First-principles data

Crystal	Space group	Functional	Polycrystalline shear wave velocity [km/s]	Elastic-constant Debye temperature TD [K]	experiment
Ba3SrCa4Sn4	Pm	PBEsol	2.093	209.4	-
Mn3Pb	P6_3/mmc, No. 194	PBEsol	2.303	317.8	-
PdPt2Te3Se3	R3, No. 146	MACE-MPA-0 (machine-learned potential)	1.631	189.6	-
ordered LiZnAs0.5P0.5	Cm, No. 8	MACE-MPA-0+D3(BJ) (machine-learned potential)	2.662	356.0	-
W2SeO5	I4/mmm, No. 139	PBEsol	3.558	473.8	-
NbMo7C4	P3m1, No. 156	PET-MAD-S 1.6 (machine-learned potential)	3.416	487.6	-
WMoCuPt	Pmmm	PBEsol	2.519	346.8	-
Sr2LaNbO6	C2/m	PBEsol	2.880	391.3	-
Na2Al2Po3Te	Fmm2, No. 42	PET-MAD-S 1.6 (machine-learned potential)	1.243	131.6	-
CaAg2SiSeS3	P1	PBEsol	1.664	202.1	-
GaP	P42/mnm	PET-OMAD-S (machine-learned potential)	2.969	356.7	GaP (F-43m): transverse speed of sound = 3.75 km/s; GaP (sphalerite, F-43m): Debye temperature = 446 K
MgBe3Se3Te	Pmm2, No. 25	PBEsol	2.813	342.2	-
ZrTa2NbSi2	Cm, No. 8	PBEsol	3.471	450.2	-
AuAlSe2	P2/c, No. 13	PBEsol	1.831	219.7	-
NbTiSi2	Amm2, No. 38	HSE06	4.338	584.2	-
AlRhF6	R-3, No. 148	PET-MAD-S 1.6+D3(BJ) (machine-learned potential)	3.289	485.5	-
Sr2ThLi2Te5	C2/m, No. 12	PBEsol	1.707	180.2	-
ordered Zr2Se0.75S0.25	Imm2, No. 44	PET-MAD-S 1.6 (machine-learned potential)	2.553	305.3	-
GaAl2N2P	P2_1, No. 4	r2SCAN	4.818	672.4	-
KN3	R-3m, No. 166	PBEsol	1.618	200.6	-
ordered BeSiAs1.5P0.5	C2, No. 5	PET-OMat-S (machine-learned potential)	3.989	494.3	-
ordered K1.5Rb0.5PdH2	Amm2, No. 38	MACE-MPA-0 (machine-learned potential)	1.604	190.5	-
RbGeH3	P21/m	LDA	1.617	210.8	-
CsAuCdSe2	Cmme, No. 67	PBEsol	1.091	117.3	-